gaseous ZnMeI, name: iodo(methyl)zinc | CCSD(T)//ωB97X-D3(BJ) (remark: not checked against measurements) | adiabatic ionization potential 9.32 eV | adiabatic electron affinity 0.35 eV
the reaction Ti(N(CH3)2)2* → Ti(CH3NCH2)(N(CH3)2)* + H* on Si-terminated C49-TiSi2(021) (axes a < c < b) | harmonic transition-state theory on optB88-vdW//rev-vdW-DF2 (remark: the same calculation in rev-vdW-DF2 missed its lab check on barriers; the barrier may be too low, as DFT didn't follow the whole path) | lg(k_fwd/s⁻¹) at 200 °C 3.1 | lg(k_fwd/s⁻¹) at 300 °C 4.6 | lg(k_fwd/s⁻¹) at 400 °C 5.7 | common logarithm of the rate constant of the back reaction in s⁻¹ per site, at 300 °C and unit coverages 4.4
the gas-phase dissociative ionization e⁻ + RuEt(CO)2 → Ru(CO)2⁺ + C2H5 + 2 e⁻ | r2SCAN-D4//ωB97X-D3(BJ) (remark: not checked against measurements) | 0 K thermochemical limit for the reaction 10.05 eV
gaseous Si3H8, name: trisilane | binary-encounter-Bethe (BEB) theory on Hartree-Fock orbitals with an ωB97M-V threshold (remark: not checked against measurements) | total electron-impact ionization cross section Q_ion(70 eV) 12.8 Å² | total electron-impact ionization cross section Q_ion(100 eV) 11.8 Å² | total electron-impact ionization cross section Q_ion(200 eV) 8.63 Å² | total electron-impact ionization cross section Q_ion(500 eV) 4.75 Å² | total electron-impact ionization cross section Q_ion(1000 eV) 2.80 Å²